Q: What does r²SCAN+rVV10 give for Ga incorporated on the Ge sublattice (4-fold site) in GeS (Amm2) (substitution level 1/12)?
A: The near-Fermi-level density of states (DOS, window half-width ≈ 0.4 eV) is 0.148 states/eV per atom.

Q: What does PET-OMat-S (machine-learned potential) give for BaGe3Se4 (Pm)?
A: The volume is 28 Å3/atom.

Q: What does r²SCAN give for Al substituting for W in W2B (I4/mcm) (1 in 16)?
A: The unit-cell edge length a is 5.559 Å, the lattice parameter c is 4.732 Å, the average bond length at the dopant site (15 nearest neighbors) is 2.753 Å and the ΔV_atom/V_atom is -0.640 %.

Task: estimate the PET-OMat-S (machine-learned potential) result for neutral H at an interstitial site in NaCl-type SnAs (32-site supercell, μ_Sn at the Sn-rich limit).
Answer: formation enthalpy 0.9 eV

Q: What does HSE06 give for the (101) face of Zn₄AgPd₅ (P4/mmm) (slab thickness = 11.4 Å)?
A: The near-Fermi-level density of states (DOS, window half-width ≈ 0.2 eV) is 0.224 states/eV per atom.

Task: estimate the LDA result for the (112̄0) face of HgCdSSe (P3m1) (slab thickness = 6.4 Å).
Answer: surface formation energy 0.4 J m⁻²

Task: estimate the r²SCAN+SOC result for WTaC (P3̄m1).
Answer: near-Fermi-level density of states (DOS, window half-width ≈ 0.4 eV) 0.328 states/eV per atom

Q: What does optB88-vdW give for ZnZr₆Sb₂ (P6̄2m)?
A: The near-Fermi-level density of states (DOS, window half-width ≈ 0.4 eV) is 0.810 states/eV per atom.

Q: What does r²SCAN+D3(BJ)-ATM give for the (110) face of Sn₃In₈ (C2/m) (slab thickness = 13.0 Å)?
A: The E_vac − EF is 4.0 eV.

Task: estimate the PBEsol result for Zn₃SrSb₃ (R3̄) (remark: doubtful).
Answer: near-Fermi-level density of states (DOS, window half-width ≈ 0.4 eV) 0.374 states/eV per atom

Q: What does PBEsol+SOC give for AlMn (Pm3̄m) (remark: doubtful: the result may owe much to the strain of another method's geometry)?
A: The largest local magnetic moment (spin contribution) is 2.055 μ_B.
Experiment gives AlMn (τ, P4/mmm) an ordered moment of 1.94 μB (for Mn).

Q: What does MACE-MPA-0 (machine-learned potential) give for a neutral Ag vacancy (site 2 of 2) in Zn₁₂Ag₃Ti (P4/mmm) (32-atom host supercell, chemical potentials taken from the elemental phases)?
A: The formation enthalpy is 0.6 eV.

Task: estimate the HSE06 result for the (110) face of Ni₃Fe₂Mn₅ (P4/mmm) (slab thickness = 4.0 Å).
Answer: E_vac − EF 3.9 eV

Task: estimate the PET-OMAD-S (machine-learned potential) result for neutral In on the Y site (14-fold site) in In₂RhY₆ (P6̄2m) (27-atom host supercell, chemical potentials taken from the elemental phases).
Answer: formation enthalpy -0.5 eV

Task: estimate the r²SCAN+D3(BJ)-ATM result for the (010) face of Sn₃HgSbAs (P2₁/m) (slab thickness = 8.2 Å).
Answer: surface formation energy 0.5 J m⁻²

Q: What does MACE-MPA-0 (machine-learned potential) give for a substitutional Cl impurity (site 2 of 2) in 4H-Ge (substitution level 1/72)?
A: The substitution energy is 1.2 eV.